Compound & Symmetry & Functional & Remark & Heat of formation [eV atom⁻¹] \\
\hline
Pd2PtNi7Co2 & I4mm & hybrid DFT (HSE06) & doubtful: it includes the strain energy of another functional's geometry & -0.1 \\